DFT results

DFT-r2SCAN run on Zn2Sr2AsP2 (C2/m, No. 12) finished: energy separation ΔE to the next valence band = 0.60 eV
r2SCAN+rVV10 run on C6H14S2Te (P-1, No. 2) finished: energy separation ΔE to the next valence band = 0.02 eV
r2SCAN+rVV10 run on Zn2MgK2Se4 (C2/m, No. 12) finished: energy separation ΔE to the next valence band = 0.06 eV
r2SCAN+rVV10 run on KLiThTe3 (Cmcm) finished: energy separation ΔE to the next valence band = 0.00 eV
DFT-r2SCAN run on SnZnCu2S4 (Pmn21, No. 31) finished: energy separation ΔE to the next valence band = 0.04 eV
DFT-r2SCAN run on Al4InCuSe8 (C2, No. 5) finished: energy separation ΔE to the next valence band = 0.00 eV
r2SCAN+rVV10 run on RbMg3CdSb3 (Pmm2) finished: energy separation ΔE to the next valence band = 0.01 eV
r2SCAN+rVV10 run on TlCaTeBr (R3m) finished: energy separation ΔE to the next valence band = 0.10 eV
DFT-r2SCAN run on Li2KSbS4 (I-42m, No. 121) finished: energy separation ΔE to the next valence band = 0.03 eV
DFT-r2SCAN run on PbK2GeO4 (Pmn21, No. 31) finished: energy separation ΔE to the next valence band = 0.00 eV
DFT-r2SCAN run on RbTlB2F8 (R-3m, No. 166) finished: energy separation ΔE to the next valence band = 0.89 eV
DFT-r2SCAN run on VBiPbO5 (C2/m, No. 12) finished: energy separation ΔE to the next valence band = 0.25 eV
DFT-r2SCAN run on PmNdO2S (P3m1, No. 156) finished: energy separation ΔE to the next valence band = 0.00 eV
DFT-r2SCAN run on CuAlSeS (Cc) finished: energy separation ΔE to the next valence band = 0.13 eV
DFT-r2SCAN run on BiSrO3 (C2/m, No. 12) finished: energy separation ΔE to the next valence band = 1.52 eV
r2SCAN+rVV10 run on Mg5CaSb4 (P-3m1, No. 164) finished: energy separation ΔE to the next valence band = 0.20 eV
r2SCAN+rVV10 run on PbNa4Si2Te6 (C2, No. 5) finished: energy separation ΔE to the next valence band = 0.37 eV
r2SCAN+rVV10 run on C16H8F6O2 (P21/c, No. 14) finished: energy separation ΔE to the next valence band = 0.00 eV
DFT-r2SCAN run on Ba3Al2O5Cl2 (I213) finished: energy separation ΔE to the next valence band = 0.00 eV
DFT-r2SCAN run on ScLaO3 (R-3c, No. 167) finished: energy separation ΔE to the next valence band = 0.27 eV
DFT-r2SCAN run on HoY2N3 (P-3m1) finished: energy separation ΔE to the next valence band = 0.00 eV
r2SCAN+rVV10 run on Cd3(C4O4)2(OH)2 (C2/m, No. 12) finished: energy separation ΔE to the next valence band = 0.00 eV
r2SCAN+rVV10 run on C9H6Br2Cl2N4O2 (P-1) finished: energy separation ΔE to the next valence band = 0.01 eV
r2SCAN+rVV10 run on C11H11F3N2O4S (P-1) finished: energy separation ΔE to the next valence band = 0.01 eV
DFT-r2SCAN run on Hg4As2O7 (Pnma) finished: energy separation ΔE to the next valence band = 0.03 eV
DFT-r2SCAN run on ScBiAg2S4 (P2/m, No. 10) finished: energy separation ΔE to the next valence band = 0.56 eV
DFT-r2SCAN run on RhLiP2O7 (P21, No. 4) finished: energy separation ΔE to the next valence band = 0.00 eV
r2SCAN+rVV10 run on C28H28Cl2Sn2 (P-1, No. 2) finished: energy separation ΔE to the next valence band = 0.01 eV
DFT-r2SCAN run on AuCuRb2O4 (Amm2, No. 38) finished: energy separation ΔE to the next valence band = 0.10 eV
DFT-r2SCAN run on CsSbO5H4 (P-1, No. 2) finished: energy separation ΔE to the next valence band = 0.01 eV
r2SCAN+rVV10 run on Y2CaTe2Se2 (P2/m, No. 10) finished: energy separation ΔE to the next valence band = 0.00 eV
r2SCAN+rVV10 run on AlAgFr2Cl6 (Fm-3m, No. 225) finished: energy separation ΔE to the next valence band = 0.00 eV